TiNiCuGa [F-43m] was studied in r²SCAN, where its avg. Bader vol. (Ti) equals 9.7 Å³, its avg. Bader vol. (Ni) equals 14.3 Å³, its avg. Bader vol. (Cu) equals 13.2 Å³ and its avg. Bader vol. (Ga) equals 13.9 Å³.